{"formula": "Sc3Co2RhPt6", "sg": "C2/m", "xc": "MACE-MPA-0 (machine-learned potential)", "vt (polycrystal) [km s⁻¹]": 2.490, "Debye temperature from elastic constants [K]": 332.7}
{"formula": "orthorhombic W6Nb3Mo3Pt4", "sg": "#42", "xc": "PET-OMAD-S (machine-learned potential)", "vt (polycrystal) [km s⁻¹]": 2.143, "Debye temperature from elastic constants [K]": 287.2}
{"formula": "orthorhombic ZrNi6Pt2", "sg": "#71", "xc": "SevenNet-0 (machine-learned potential)", "vt (polycrystal) [km s⁻¹]": 2.066, "Debye temperature from elastic constants [K]": 295.6}
{"formula": "monoclinic HgGa2Se2", "sg": "#12", "xc": "PBEsol", "vt (polycrystal) [km s⁻¹]": 1.323, "Debye temperature from elastic constants [K]": 147.5}
{"formula": "monoclinic TlInF3", "sg": "#12", "xc": "PBEsol", "vt (polycrystal) [km s⁻¹]": 1.149, "Debye temperature from elastic constants [K]": 145.4}
{"formula": "triclinic MgIn2SeSTe2", "sg": "#1", "xc": "PET-OMat-S (machine-learned potential)", "vt (polycrystal) [km s⁻¹]": 1.763, "Debye temperature from elastic constants [K]": 182.9}
{"formula": "rhombohedral IrCo2NiGa4", "sg": "#166", "xc": "PBEsol", "vt (polycrystal) [km s⁻¹]": 2.381, "Debye temperature from elastic constants [K]": 346.1}
{"formula": "monoclinic Cd2ZnHgSe2Te2", "sg": "#8", "xc": "MACE-MPA-0+D3(BJ) (machine-learned potential)", "vt (polycrystal) [km s⁻¹]": 1.412, "Debye temperature from elastic constants [K]": 151.6}
{"formula": "orthorhombic PtZnAg7", "sg": "#44", "xc": "PET-OMat-S (machine-learned potential)", "vt (polycrystal) [km s⁻¹]": 1.565, "Debye temperature from elastic constants [K]": 203.8}
{"formula": "tetragonal Ti3MoWRh", "sg": "#139", "xc": "PET-OMat-S (machine-learned potential)", "vt (polycrystal) [km s⁻¹]": 2.169, "Debye temperature from elastic constants [K]": 292.1}
{"formula": "orthorhombic AgAuCu4I4Br4", "sg": "#44", "xc": "PET-OMat-S (machine-learned potential)", "vt (polycrystal) [km s⁻¹]": 1.103, "Debye temperature from elastic constants [K]": 118.4}
{"formula": "CsRbK2Sr4Bi4", "sg": "I4mm", "xc": "PET-OMat-S (machine-learned potential)", "vt (polycrystal) [km s⁻¹]": 1.044, "Debye temperature from elastic constants [K]": 95.68}
{"formula": "monoclinic Rb2K2AuBr2Cl", "sg": "#10", "xc": "PET-OMAD-S (machine-learned potential)", "vt (polycrystal) [km s⁻¹]": 1.406, "Debye temperature from elastic constants [K]": 140.1}
{"formula": "orthorhombic La2YSbP", "sg": "#26", "xc": "PET-OMAD-S (machine-learned potential)", "vt (polycrystal) [km s⁻¹]": 2.053, "Debye temperature from elastic constants [K]": 226.2}
{"formula": "monoclinic NaLiMnBr2Cl2", "sg": "#6", "xc": "r²SCAN", "vt (polycrystal) [km s⁻¹]": 2.011, "Debye temperature from elastic constants [K]": 230.6}
{"formula": "ZrAuCuNi3", "sg": "R3m", "xc": "EAM (force field)", "vt (polycrystal) [km s⁻¹]": 2.275, "Debye temperature from elastic constants [K]": 319.9}
{"formula": "triclinic Cs4CuNi3As4", "sg": "#1", "xc": "PET-OMat-S (machine-learned potential)", "vt (polycrystal) [km s⁻¹]": 1.540, "Debye temperature from elastic constants [K]": 162.2}
{"formula": "orthorhombic AlIn2As3", "sg": "#36", "xc": "PET-OMat-S (machine-learned potential)", "vt (polycrystal) [km s⁻¹]": 2.443, "Debye temperature from elastic constants [K]": 268.7}
{"formula": "tetragonal CsRbSr2Sb2", "sg": "#99", "xc": "r²SCAN", "vt (polycrystal) [km s⁻¹]": 1.358, "Debye temperature from elastic constants [K]": 125.1}
{"formula": "monoclinic K2Na2ZnCd3Bi2Sb2", "sg": "#8", "xc": "PET-OMat-S (machine-learned potential)", "vt (polycrystal) [km s⁻¹]": 1.400, "Debye temperature from elastic constants [K]": 146.4}
{"formula": "orthorhombic Ta2MoIr3", "sg": "#26", "xc": "MACE-MPA-0 (machine-learned potential)", "vt (polycrystal) [km s⁻¹]": 2.467, "Debye temperature from elastic constants [K]": 328.6}
{"formula": "Mg6SeSTe4", "sg": "Cm", "xc": "PET-OMat-S+D3(BJ) (machine-learned potential)", "vt (polycrystal) [km s⁻¹]": 1.878, "Debye temperature from elastic constants [K]": 203.4}
{"formula": "monoclinic ordered Ir2Si0.75Ge0.25", "sg": "#6", "xc": "MACE-MPA-0 (machine-learned potential)", "vt (polycrystal) [km s⁻¹]": 2.418, "Debye temperature from elastic constants [K]": 338.0}
{"formula": "Ti5SiCN3", "sg": "Imm2", "xc": "PBEsol", "vt (polycrystal) [km s⁻¹]": 4.816, "Debye temperature from elastic constants [K]": 725.2}